DFT results

- α-quartz SiO<sub>2</sub> (P3<sub>2</sub>21), nitrogen–aluminum defect pair (N<sub>O</sub>–Al<sub>Si</sub>), charge +1, spin 1/2, about C1 symmetry, nucleus: Si with 3 O at 1.59 to 1.63 Å and 1 N at 1.82 Å, 1.82 Å from the atom with the most spin: DD-PBE0 on HSE06 geometries (remark: the isotropic part lacks core polarization) ²⁹Si Fermi contact term 24.1 MHz, anisotropic part b of the silicon-29 hyperfine interaction (where A∥ = a + 2b) -1.12 MHz
- amorphous GaZnO_x (Ga/Zn = 2/1), Ga atom (neighbours O at 1.83, 1.84 and 1.91 Å; H at 1.55 Å; nearest metal Zn at 3.05 Å; 1.55 Å from the defect) at an O vacancy holding two H (charge 0; as two H on metals; the missing O was bonded to 3 Ga; nearest metals Ga at 1.9 Å, Ga at 2.0 Å, Ga at 2.4 Å, Ga at 3.3 Å and Ga at 3.4 Å): LAK ΔSCF on r2SCAN geometries (remark: not checked against measurements; a learned potential made the glass) Ga 2p XPS binding energy shift vs. the mean over Ga atoms in the defect-free film 0.07 eV
- HfO<sub>2</sub> in the monoclinic P21/c phase, Sc substituting on 3.12% of cation sites and F on 1.56% of anion sites, stress-free, one quasi-random Hf31ScO63F cell: r²SCAN (remark: not checked against measurements) min(a<sub>pc</sub>, b<sub>pc</sub>, c<sub>pc</sub>) 5.116 Å, intermediate pseudocubic lattice parameter 5.179 Å, pseudocubic long-axis length 5.296 Å
- Rh (Fm-3m), sulfur interstitial at an edge dislocation with Burgers vector b = 1/2⟨110⟩, Burgers vector 1/2⟨110⟩, line along ⟨112⟩, glide plane (111), one defect per 9.3 Å of line: RPBE on PBEsol geometries (remark: the same calculation in r2SCAN missed its lab check in other metals) E<sub>b</sub> to the dislocation, positive if attractive 2.00 eV
- amorphous HfO<sub>2</sub> surface with an F coverage of 6.7 nm⁻², reaction HfCl3* + F* → Hf vacancy + HfFCl3(g) at a top Hf atom (originally bonded to 5 F and 1 O), 1.19 nm² cell: RPBE//r2SCAN+rVV10 (remark: not checked against measurements; a state may be metastable; one patch of a glass that a learned potential made; the surface is metastable, as it has a lower form) energy to desorb the etch product 1.03 eV
- gas-phase dissociative electron attachment e⁻ + Zr(vinyl)Cl3 → Zr(vinyl)Cl2⁻ (rearranged) + Cl: r2SCAN-D4//ωB97X-D3(BJ) (remark: not checked against measurements) thermochemical threshold at 0 K 2.77 eV
- InGaZnO<sub>4</sub> (amorphous, initially bare) after HBr adsorption to a surface coverage of 3.4 per square nanometer, removal of one surface atom as GaBr3(g), 1.16 nm² cell: r2SCAN+rVV10 (remark: not checked against measurements; a rebuilt layer, which a real surface needn't reach; an upper bound; one patch of a glass that a learned potential made) energy cost of removal at the easiest site found, with any ligands abstracted from the surface 5.48 eV
- ZrO<sub>2</sub> (polar orthorhombic, No. 29) doped with Y and W on 12.5% and 6.25% of the cation sites respectively, stress-free, one quasi-random Zr26Y4W2O64 cell, single domain, axis 1 the long one and 3 along the polarization as counted from fluorite: GGA-PBEsol (remark: not checked against measurements) piezoelectric coefficient e<sub>33</sub> -1.74 C/m², piezoelectric coefficient e<sub>31</sub> -1.95 C/m², piezoelectric coefficient e<sub>32</sub> -1.85 C/m², piezoelectric coefficient e<sub>15</sub> -0.30 C/m², piezoelectric coefficient e<sub>24</sub> 0.72 C/m²